Si on Hf's site near the interface of monoclinic HfO2(001) on amorphous SiO2, in monoclinic HfO₂, 5.8 Å from interface 1, at a 7-O coordinated site | TASK (remark: one site in one model; includes a wider rearrangement of the stack; involves a charge at which the stack's own anions bond to each other; its depth differs with its charge; the same calculation in HSE06 missed its lab check) | defect effective U parameter centered on charge state +1: -0.41 eV